According to r2SCAN, BeHgZnTe3 (space group Imm2) has an E_f of -0.37 eV per atom. At the PET-OMAD-S (machine-learned potential) level, trigonal GaInTe (space group P3m1, no. 156) shows an E_f of -0.16 eV per atom. At the SOGGA level, rhombohedral SrCsP (space group R-3m, no. 166) shows an E_f of -0.40 eV per atom. According to SevenNet-l3i5 (machine-learned potential), ZrCoGe2Si2 (space group R3m) has an E_f of -0.37 eV per atom. According to AM05, Ta7Ir (space group I4/mmm) (remark: doubtful: it includes the strain energy of another functional's geometry) has an E_f of -0.21 eV per atom. According to r2SCAN, CrP2 (space group P-6m2) has an E_f of -0.31 eV per atom. At the MS2 level, SrZnOTe (space group Cmc21) (remark: doubtful: it includes the strain energy of another functional's geometry) shows an E_f of -1.64 eV per atom. According to mBEEF, rhombohedral PbCd3Se4 (space group R3m, no. 160) has an E_f of -0.60 eV per atom. According to PBEsol, orthorhombic Al2NiRh (space group Pmma, no. 51) has an E_f of -0.86 eV per atom. At the rVV10 level, rhombohedral Ga4TeSeS2 (space group R3m, no. 160) shows an E_f of -0.55 eV per atom. At the GAM level, cubic Mg6NPAs2 (space group Fm-3m, no. 225) shows an E_f of -0.07 eV per atom. At the PBEsol level, SiCN2 (space group Pmn21) shows an E_f of -0.11 eV per atom. At the optPBE-vdW level, Ti3Ru3C2N4 (space group P3m1) shows an E_f of -0.56 eV per atom. At the optPBE-vdW level, BeAlSiP3 (space group Cc) shows an E_f of -0.50 eV per atom. At the r²SCAN+SOC level, rhombohedral SnCuS3 (space group R-3, no. 148) (remark: doubtful: it includes the strain energy of another functional's geometry) shows an E_f of -0.28 eV per atom. According to MS1, rhombohedral Zn5STe4 (space group R3m, no. 160) (remark: doubtful: it includes the strain energy of another functional's geometry) has an E_f of -0.47 eV per atom. According to HSE06, orthorhombic AuCd3Ba2Ge4 (space group C222, no. 21) has an E_f of -0.43 eV per atom. At the HSE06 level, rhombohedral Li2SiTeO6 (space group R3, no. 146) (remark: doubtful: it includes the strain energy of another functional's geometry) shows an E_f of -1.93 eV per atom. At the MS-PBEl level, In4NAs2P (space group R3m) (remark: doubtful: it includes the strain energy of another functional's geometry) shows an E_f of 0.03 eV per atom. At the AM05 level, cubic NbTl3S4 (space group I-43m, no. 217) (remark: doubtful: it includes the strain energy of another functional's geometry) shows an E_f of -0.58 eV per atom. At the MACE-MPA-0 (machine-learned potential) level, tetragonal NiCu2I4 (space group I-42m, no. 121) shows an E_f of -0.28 eV per atom. At the GAM level, Ag2GaAlO4 (space group I-4) shows an E_f of -1.37 eV per atom. According to LDA, monoclinic Cd2Na2RbCsO4 (space group Cm, no. 8) has an E_f of -1.30 eV per atom. At the HSE06 level, tetragonal InSrLa2 (space group P4/mmm, no. 123) shows an E_f of -0.19 eV per atom.